Calculated properties

With Eliashberg theory (on r2SCAN's linear response, with PBEsol's spin-orbit correction), we obtain for Ge2Te3 in P-3m1 a clean-limit coherence length (r2SCAN, with any SOC correction) of 163 nm, a λ × mean-squared phonon energy from r2SCAN (SOC correction included, if any) of 76 meV² and an Allen-Dynes logarithmic average frequency ωln (r2SCAN, any SOC correction included) of 7.7 meV.

Calculations on WRu7 in P-6m2 with Eliashberg theory (on r2SCAN's linear response, with PBEsol's spin-orbit correction) yield a clean-limit coherence length (r2SCAN, with any SOC correction) of 252 nm, a λ × mean-squared phonon energy from r2SCAN (SOC correction included, if any) of 281 meV² and an electron-phonon-coupling-weighted log-average phonon energy of 22.7 meV.

Calculations on ThOs2Al2B in P4/mmm (spin-orbit: if heavy) with Eliashberg theory (on r2SCAN's linear response, with PBEsol's spin-orbit correction) yield a clean-limit coherence length (r2SCAN, with any SOC correction) of 262 nm, a r2SCAN Fermi-surface spread of the superconducting gap Δk, including any spin-orbit correction of 66 % and a λ × mean-squared phonon energy from r2SCAN (SOC correction included, if any) of 258 meV².

With Eliashberg theory (on r2SCAN's linear response, with PBEsol's spin-orbit correction), we obtain for Ta2Nb3Mo2 in I4mm (spin-orbit: if heavy) a clean-limit coherence length (r2SCAN, with any SOC correction) of 85 nm, a r2SCAN Fermi-surface spread of the superconducting gap Δk, including any spin-orbit correction of 43 % and a λ × mean-squared phonon energy from r2SCAN (SOC correction included, if any) of 256 meV².